formula & space group & system & functional & remark & result \\
\hline
a free-standing (011) film of 12 cation layers cut from polar orthorhombic (Pca21) Hf0.5Zr0.5O2 & - & polar axis c, Hf and Zr in alternate planes, with 1 × (OH⁻ added on the positive face and H⁺ added on the negative face) per 37 Å² cell & r2SCAN on r2SCAN+rVV10 geometries & not checked against measurements; rough, as the bare film leaves this phase & H$_2$O uptake energy of the bare film, normalised to the number of charge pairs placed on its faces (negative if favourable) -1.535 eV \\
the gas-phase dissociative ionization e⁻ + RuF(CO)3 → Ru(CO)3⁺ + F + 2 e⁻ & - & - & r2SCAN-D4//ωB97X-D3(BJ) & not checked against measurements & reaction threshold energy from thermochemistry at 0 K 11.95 eV \\
amorphous SiO$_2$ with 4.1×10¹⁴ OH/cm² & - & reaction Ru(tmm)(CO)3 → Ru(tmm)(CO)2* + CO (Ru(tmm)(CO)3 = tricarbonyl(trimethylenemethane)ruthenium) at a full inhibitor layer of butyl(dimethylamino)dimethylsilane (bound by SiMe2(nBu)(NMe2) + H* → SiC6H15* + C2H7N; 2.1 per nm²), less one molecule per cell,, simulation cell cross-section 1.45 nm² & optB88-vdW//r2SCAN+rVV10 & not checked against measurements; one patch of a glass that a learned potential made; the slab has a lower form & TS energy relative to separated reactants 0.83 eV; activation barrier relative to the adsorbed state 1.71 eV; ΔE$_{TS}$, inhibited minus uninhibited surface, each at its best site 0.13 eV; ΔE$_r$ for forming the adsorbed products from the non-interacting reactants 0.60 eV; reaction energy including product desorption, relative to the separated reactants 0.85 eV \\
gaseous InCl2(dmp) & - & name: dichloro(3-dimethylaminopropyl)indium & ωB97X-D3(BJ) & - & r(In-Cl) (center to ligand) 2.347 angstrom; r(In-C) (center to ligand) 2.141 angstrom; distance between the indium and nitrogen atoms 2.314 angstrom; smallest C–In–Cl bond angle 121 deg; largest C–In–Cl bond angle 125 deg; C-In-N bond angle 85 deg \\
gaseous NbF4I & - & - & PBE0-D3(BJ) & - & dipole moment 1.66 D; E$_{HOMO}$ -8.86 eV; calculated HOMO-LUMO separation 5.22 eV; zero-point correction 25.6 kJ mol⁻¹; entropy at 298 K and standard pressure 384 J/(mol K); calculated harmonic wavenumber of the strongest IR absorption band 725 cm^-1 \\
reaction Ru(CH3)Cp(CO)* → Ru(CH3)(Cp)* + CO* on Ru(0001) & - & - & optB88-vdW//rev-vdW-DF2 & this method puts whole depositions too far uphill & reaction energy with each species adsorbed separately -0.34 eV \\
tetragonal (P42/nmc) phase of Hf$_{0.5}$Zr$_{0.5}$O$_2$ doped with Y on 6.25% of cation sites, with 1.56% of the O sites vacant for charge compensation & - & unstressed, disorder represented by a single Hf$_{15}$Zr$_{15}$Y$_2$O$_{63}$ quasirandom cell & HSE & not checked against measurements & smallest of the three pseudocubic lattice parameters 5.083 angstrom; second-longest pseudocubic lattice parameter 5.090 angstrom; max(a$_{pc}$, b$_{pc}$, c$_{pc}$) 5.173 angstrom \\
added Li atom in a-ZrSiO$_4$ & - & E$_F$ halfway between the valence and conduction band edges & PBEsol on r2SCAN geometries & not checked against measurements; a learned potential made the glass & charge state with the lowest formation energy 1 e \\
InP & F-43m & interstitial H at the intrinsic stacking fault on (111), charge +1, relative to its lowest site in the bulk on the polar fault's lower-energy side & HSE06 on r2SCAN geometries (VASP) & not checked against measurements; uncertain by about 0.005 eV from the potential step across the fault & site energy at 1.9 Å from the fault center toward the cation face, next to 1 P -0.047 eV \\
bare W(110) & - & reaction [C4H10O3P]H* + Hf(NEtMe)4 → [C4H10O3P]Hf(NEtMe)3* + HNEtMe (Hf(NEtMe)4 = tetrakis(ethylmethylamido)hafnium) at a full inhibitor layer of butylphosphonic acid (bound by BuPO3H2 → PC4H10O3* + ½ H2; 5.4 per nm²), less one molecule per cell,, 1.48 nm² cell & optB88-vdW//r2SCAN+rVV10 & not checked against measurements; a higher saddle may lie on the way; an unconfirmed saddle; the reference layer relaxed to a lower form & TS energy relative to separated reactants 0.05 eV; activation barrier relative to the adsorbed state 1.02 eV \\
bare Si(100), with buckled dimers (p(2×2)) & - & C atom (bonded to 3 H and N; one of 6 alike) of intact adsorbed Al(NMe2)3, coverage 0.85 per nm² & PBEsol ΔSCF on r2SCAN+rVV10 geometries & not checked against measurements & C 1s ΔBE vs. C bonded to 3 H and N in the gas-phase TDMAA monomer -0.29 eV \\
(benzene)(1,3-cyclohexadiene)ruthenium adsorbed on bare Cu2O(111) & - & undissociated, 0.81 molecules/nm² & r2SCAN+rVV10 & not checked against measurements; partly dissociated, with a bond stretched by over 18% & E$_{slab}$+ads − E$_{slab}$ − E$_{ads}$,free -1.54 eV \\
MgO & - & H–H defect pair (H$_{\mathrm{i}}$–H$_{\mathrm{i}}$), charge -1, spin 1/2, about D2h symmetry, nucleus: Mg with 6 O at 2.05 to 2.12 Å, 3.88 Å from the atom with the most spin, mean of 4 alike & HSE & this charge is never the stable one; the isotropic part lacks core polarization & isotropic part of the ²⁵Mg hyperfine tensor -0.51 MHz; ²⁵Mg axial hyperfine parameter b (A∥ = a + 2b) -0.10 MHz \\
InP (F-43m) with S on 3.12% of the P sites (6.1×10²⁰ cm⁻³) & - & periodic array of neutral dopants, at the undoped r2SCAN+rVV10 lattice, no spin-orbit coupling & LAK on r2SCAN geometries & the same calculation in HSE06 missed its lab check; the sampled k-points may miss some valleys & absorption-edge upshift ΔE (undoped host + jellium, same electron concentration n) 0.883 eV; electron optical effective mass (undoped host, same electron concentration, jellium background) 0.292 m₀; intraband plasma frequency of the pure host at equal electron doping with a homogeneous neutralizing background 1.70 eV \\
a single Ag adatom on monolayer MoS2 & - & - & r2SCAN+rVV10 & this method missed its lab check on barriers & minimum activation energy for surface diffusion by hopping 0.071 eV \\
L21 GaTiNi$_2$ & - & at the r2SCAN equilibrium geometry & PBEsol + Boltzmann transport with a constant mean free path & the same calculation in r2SCAN missed its lab check; the lattice has imaginary phonons at 295 K in one or more functionals; the mean Hall coefficient's sign depends on the scattering that is assumed & ordinary low-field Hall coefficient R$_H$ at 295 K (negative for electrons) -0.080 ×10⁻¹⁰ m³/C \\
shorted HfO$_2$-based FeCAP (Pca21 phase, (111) orientation) with Ir(111) electrodes & - & film: 6 cation layers, single domain, electrodes: FCC Ir strained to film, interfaces: abrupt, polarization reference: cubic fluorite & RPBE on r2SCAN+rVV10 geometries & the same calculation in HSE06 missed its lab check & Φ$_n$ (P pointing away from the interface) 2.27 eV; Φ$_n$ (P pointing toward the interface) 2.40 eV; E$_F$ − E$_V$ at the interface that the polarisation points away from 2.26 eV; φ$_{Bp}$ at the interface where P points from the film into the electrode 2.13 eV \\
rutile TiO$_2$ with 1 Ti replaced by Sc and 1 O by F in a supercell of 16 formula units & - & minimum-energy configuration among those examined, no residual stress, sp. gr. Cm, rutile parent-cell axes (a ≤ b) & PBEsol on r2SCAN+rVV10 geometries & this method missed its lab check & electronic dielectric constant along a 6.92; relative permittivity at optical frequencies for E ∥ b 6.92; high-frequency relative permittivity parallel to the c axis 8.28 \\
NH$_3$ adsorbed on Br-precovered Mo(110) with 3.6 Br atoms per nm² & - & cell cross-section 1.12 nm^2 & r2SCAN+rVV10//rev-vdW-DF2 & the same calculation in rev-vdW-DF2 missed its lab check on clean surfaces & chemisorption or physisorption energy (negative if bound) -1.18 eV; E$_{ads}$ − E$_{ads}$(clean surface), positive if weaker 0.03 eV \\
amorphous SiO$_2$ capacitor with TiN(001) electrodes and 1.7 excess O atoms per nm² & - & interstitial O (2.0 Å into the amorphous SiO2 from the electrode's outer plane; nearest its centre are O at 0.0 Å, Si at 1.7 Å and Ti at 1.8 Å) in a stack & PBEsol on r2SCAN geometries & atoms' shifts narrowly missed their lab check; one small model of the interface & initial-state N 1s binding energy shift due to the defect, for a single atom 2.9 Å from the defect centre -0.13 eV; initial-state N 1s binding energy shift due to the defect, for a single atom 3.1 Å from the defect centre -0.10 eV; initial-state O 1s binding energy shift due to the defect, for a single atom 3.2 Å from the defect centre -0.08 eV; initial-state N 1s binding energy shift due to the defect, for a single atom 3.3 Å from the defect centre -0.14 eV; initial-state Si 2p binding energy shift due to the defect, for a single atom 3.3 Å from the defect centre -0.26 eV; initial-state Ti 2p binding energy shift due to the defect, for a single atom 3.3 Å from the defect centre 0.15 eV \\
dissociation of adsorbed CH$_3$NCH into adsorbed CH$_3$N and CH on the Al-terminated Al$_3$Ti(110) surface & - & - & r2SCAN+rVV10//rev-vdW-DF2 & not checked against measurements & reaction energy with each species adsorbed separately -1.11 eV \\
monoclinic (P21/c) ZrO2 with La on 6.25% of the cation sites, compensating vacancies on 1.56% of the O sites and uncompensated vacancies on 1.56% of the O sites & - & stress-free, one quasi-random Zr30La2O62 cell & GGA-PBEsol & not checked against measurements & smallest of the three pseudocubic lattice parameters 5.140 angstrom; second-longest pseudocubic lattice parameter 5.240 angstrom; max(a$_{pc}$, b$_{pc}$, c$_{pc}$) 5.306 angstrom \\
gaseous Hf(NH2)2⁻ & - & anion of: diamidohafnium & ωB97M-V//ωB97X-D3(BJ) & more diffuse functions might bind the anion more & lowest-energy spin multiplicity 2 \\
gaseous Ir(PF3)4 & - & name: tetrakis(trifluorophosphine)iridium & ωB97X-D3(BJ) & - & Hirshfeld charge q(Ir) -0.24 e; Hirshfeld charge on each trifluorophosphine ligand 0.06 e; Hirshfeld spin on Ir 0.42; Hirshfeld spin population on each trifluorophosphine ligand 0.14 \\
Al(CH$_3$)$_3$* → Al(CH$_3$)$_2$* + CH$_3$* on CH$_3$-precovered, Al-terminated θ-CuAl$_2$(001) (4.1 CH$_3$/nm²) & - & cell cross-section 1.46 nm^2 & optB88-vdW//rev-vdW-DF2 & the same calculation in rev-vdW-DF2 missed its lab check on clean surfaces' barriers; the surface itself rearranges; the saddle has no imaginary mode on a rigid slab & forward activation barrier from the adsorbed reactant 0.43 eV \\
adsorbate-free Pt(111) & - & one impact of a neutral 14.3 eV Xe atom, 45° off normal, 0 K slab, initial line of flight 1.17 and 1.94 Å from two Pt atoms of the top layer, depth z positive into the slab from the outermost host atom & r2SCAN molecular dynamics & one trajectory, not a mean & shortest projectile–atom distance in the 1.3 fs snapshot 4.45 angstrom; shortest projectile–atom distance in the 16.5 fs snapshot 3.98 angstrom; shortest projectile–atom distance in the 30.6 fs snapshot 3.51 angstrom; shortest projectile–atom distance in the 44.8 fs snapshot 3.11 angstrom; shortest projectile–atom distance in the 59.1 fs snapshot 2.70 angstrom; shortest projectile–atom distance in the 74 fs snapshot 2.18 angstrom \\
amorphous HfO$_2$ capacitor with TiN(001) electrodes and 5.2 excess O atoms per nm² & - & Hf atom (bonded to 7 O at 2.02 to 2.54 Å; 3.4 Å into the amorphous HfO2 from the electrode's outer plane) in a stack & LAK ΔSCF on r2SCAN geometries & atoms' shifts narrowly missed their lab check; one small model of the interface; the stack has a lower, rebuilt form; the oxide's binding energies are probably too high & Fermi-referenced Hf 4f binding energy of the solid minus the vacuum-referenced value for HfF$_4$ gas -8.57 eV \\
conversion of the SiH$_3$OC(CH$_3$)(CHC(CH$_3$)(O)) adsorbate to acetylacetonate and SiH$_3$ adspecies at the Si-terminated (011) face of IrSi (Miller indices for a unit cell with b < a < c) & - & acac: acetylacetonate & RPBE//rev-vdW-DF2 & a lower, chelated state may have been missed; the path may rise further; it probably has a faster way to split; only an estimate, as no saddle converged; further bonds break past the saddle & forward activation barrier from the adsorbed reactant 0.92 eV \\
Ge–Si bond cleavage in GeF$_3$-SiH$_3$ (a cluster model of SiGe) by OH⁻ in aqueous solution & - & explicit solvation by 3 further H2O, 1 mol dm⁻³ etchant, by an associative mechanism & PBE0-D3(BJ)/SMD//B3LYP-D4 & this method missed its lab check; no saddle was found, so a constrained structure stands in for it; in ωB97M-V/SMD it lies below a neighboring minimum, so is no barrier from that side & Gibbs free energy of the first transition state (Ge-O bond formation and H transfer) relative to the separated reactants at 25 °C 33.8 kJ mol⁻¹ \\
monoclinic HfO$_2$ & - & Mo substituting for Hf (Mo$_{\mathrm{Hf}}$), charge -3, spin 1/2, about C1 symmetry, nucleus: O with 3 Hf at 2.08 to 2.14 Å, 2.77 Å from the atom with the most spin & PBEsol on HSE06 geometries & this charge is never the stable one & ¹⁷O A$_{iso}$ -18.0 MHz; anisotropic ¹⁷O hyperfine coupling constant b (A∥ = a + 2b) -3.25 MHz; nuclear quadrupole coupling constant of ¹⁷O 1.18 MHz; integrated spin magnetization in the atom's Voronoi volume 0.030 electrons \\
the gas-phase dissociative electron attachment e⁻ + nBuOH → CH3CH2CH2CHOH + H⁻ & - & parent molecule: 1-butanol & r2SCAN-D4//ωB97X-D3(BJ) & not checked against measurements & reaction threshold energy from thermochemistry at 0 K 3.09 eV \\
gas-phase ion-pair formation e⁻ + PhCF3 → C7H4F3⁺ (SMILES FC(F)(F)c1[c]cccc1) + H⁻ + e⁻ & - & parent molecule: trifluoromethylbenzene & ωB97M-V//ωB97X-D3(BJ) & not checked against measurements & reaction threshold energy from thermochemistry at 0 K 12.77 eV \\